Computed values

gaseous CBr3I, name: tribromoiodomethane by G0W0@ωB97X-D3(BJ)//ωB97X-D3(BJ) (remark: not checked against measurements) => binding energy of occupied level 8 counted down from the HOMO, degenerate levels counted once 22.5 eV, binding energy of occupied level 9 counted down from the HOMO, degenerate levels counted once 24.9 eV, binding energy of occupied level 10 counted down from the HOMO, degenerate levels counted once 27.4 eV
gaseous Te(NH2)(NEtMe), name: amido(ethylmethylamido)tellurium by G0W0@ωB97X-D3(BJ)//ωB97X-D3(BJ) (remark: not checked against measurements) => binding energy of occupied level 8 counted down from the HOMO, degenerate levels counted once 14.6 eV, binding energy of occupied level 9 counted down from the HOMO, degenerate levels counted once 15.2 eV, binding energy of occupied level 10 counted down from the HOMO, degenerate levels counted once 15.6 eV, binding energy of occupied level 11 counted down from the HOMO, degenerate levels counted once 16.0 eV, binding energy of occupied level 12 counted down from the HOMO, degenerate levels counted once 16.6 eV, binding energy of occupied level 13 counted down from the HOMO, degenerate levels counted once 18.4 eV
gaseous GaMe3(NMe3), name: trimethyl(trimethylamine)gallium by G0W0@ωB97X-D3(BJ)//ωB97X-D3(BJ) (remark: not checked against measurements) => binding energy of occupied level 8 counted down from the HOMO, degenerate levels counted once 16.8 eV, binding energy of occupied level 9 counted down from the HOMO, degenerate levels counted once 17.3 eV, binding energy of occupied level 10 counted down from the HOMO, degenerate levels counted once 20.6 eV, binding energy of occupied level 11 counted down from the HOMO, degenerate levels counted once 20.9 eV, binding energy of occupied level 12 counted down from the HOMO, degenerate levels counted once 21.4 eV, binding energy of occupied level 13 counted down from the HOMO, degenerate levels counted once 23.9 eV
gaseous ZnCl(OSiH3), name: chloro(siloxo)zinc by G0W0@ωB97X-D3(BJ)//ωB97X-D3(BJ) (remark: not checked against measurements) => binding energy of occupied level 8 counted down from the HOMO, degenerate levels counted once 18.7 eV, binding energy of occupied level 9 counted down from the HOMO, degenerate levels counted once 19.2 eV, binding energy of occupied level 10 counted down from the HOMO, degenerate levels counted once 25.0 eV, binding energy of occupied level 11 counted down from the HOMO, degenerate levels counted once 29.9 eV